With HSE, we obtain for a (100)-oriented film of CsCdAs (ca. 9 Å thick, in the ordered crystal's own setting, outermost As sites occupied by Sb) a theoretical smallest direct gap of 0.931 eV.
Calculations on tetragonal Mn2IrPtSn2 [P-4m2] with GGA-PBEsol (remark: doubtful) yield an energy of mixing from MnPtSn and MnIrSn in the F-43m structure of 0.735 meV/atom.